Computed values

- BaPuRhS3 (Cmcm): r2SCAN calculated band-gap energy (incl. SOC) 0.00 eV
- AgAu2Cd2MgY3 (Amm2): r2SCAN calculated band-gap energy (incl. SOC) 0.00 eV
- Mg2RhPt9 (P4/mmm): r2SCAN calculated band-gap energy (incl. SOC) 0.00 eV
- Ca2IrNPt (P4/mmm): HSE06 calculated band-gap energy (incl. SOC) 0.00 eV
- WNi3Pt4 (I4/mmm): r2SCAN calculated band-gap energy (incl. SOC) 0.00 eV
- Ca2Pt3Al5 (Cmc21): r2SCAN calculated band-gap energy (incl. SOC) 0.00 eV
- La11Ni4Sn6 (C2/m): r2SCAN calculated band-gap energy (incl. SOC) 0.00 eV
- BaZrSb2 (R-3m): HSE06 calculated band-gap energy (incl. SOC) 0.00 eV
- Co2NiTa (P4/mmm): r2SCAN calculated band-gap energy (incl. SOC) 0.00 eV
- CsNiS3Ta (P21/m): HSE06 calculated band-gap energy (incl. SOC) 0.00 eV
- PtRhS4 (C2/m): r2SCAN+rVV10 calculated band-gap energy (incl. SOC) 0.00 eV
- CuPt6Sn (Fm-3m): r2SCAN calculated band-gap energy (incl. SOC) 0.00 eV
- Ac3PuRb4Te8 (R-3m): r2SCAN+rVV10 calculated band-gap energy (incl. SOC) 0.80 eV
- Ag5Mg4Sn (P4/mmm): r2SCAN calculated band-gap energy (incl. SOC) 0.00 eV
- PdPt14Al (Amm2): r2SCAN calculated band-gap energy (incl. SOC) 0.00 eV
- ZrMn3Pt12 (P4/mmm): r2SCAN calculated band-gap energy (incl. SOC) 0.00 eV